When NbO4Ru in Cmmm is calculated with PET-OMat-S (machine-learned potential), the arithmetic mean of the Voigt and Reuss shear moduli is 79.19 GPa, the isotropic Young's modulus in the Voigt–Reuss–Hill (VRH) scheme is 211.7 GPa, the Poisson's ratio (Voigt–Reuss–Hill average) is 0.336, the aggregate compressional wave velocity V_P is 7.206 km s⁻¹, the transverse wave speed c_T in a polycrystalline solid is 3.578 km s⁻¹ and the Θ_D (elastic) is 529.0 K.

When scandium niobate in Cmmm is calculated with PBEsol, the B_0 is 199 GPa.

When LaY2O4I in P4/mmm is calculated with BEEF-vdW, the B_0 is 58 GPa.

When NiAlSn in I4mm is calculated with r2SCAN, the density of states N(E) averaged over approximately E_F ± 0.2 eV is 0.491 states/eV per atom and the avg. Fermi velocity v_F is 7.408 10⁵ m/s.

We ran PBEsol on Ag2InAsS4 in Ama2 (remark: doubtful) and found that its CBM effective mass is 0.54 m₀.

We ran rVV10 on manganese dihydride in I4/mmm (at 15 GPa) (remark: not the ground state) and found that its net magnetization is 0.0 Bohr magnetons per atom.

When CrHf2Mn in Fm-3m is calculated with r2SCAN, the B_0 is 133 GPa.

When Li2MnSiSe4 in I-42m (+2.25% biaxial strain in the (001) plane) is calculated with PET-OMat-S (machine-learned potential), the average volume per atom is 24 Å³ per atom.

We ran r2SCAN on CsRbAg6Te4 in C2/m (+1.6% uniaxial strain along [001], other dimensions held) (remark: doubtful: the result may have an error that comes from the set-up or the analysis) and found that its harmonic average of the effective mass of holes over crystal directions is 0.570 m₀.

We ran AM05 on Cu2Se3Si in Cc (remark: doubtful: it includes the strain energy of another functional's geometry) and found that its energy relative to the Imm2 ordering is -5.955 meV per atom.

We ran r2SCAN on Ga5Ru2Sr in Immm (sheared by +3% between the [010] and [100] axes) and found that its density of states N(E) averaged over approximately E_F ± 0.2 eV is 0.504 states/eV per atom, its strain-induced change in total energy is 2.269 meV per atom and its shear stress τ is 1.299 GPa.

When AgAsF4 in P4/mmm is calculated with r2SCAN, the average volume per atom is 13 Å³ per atom.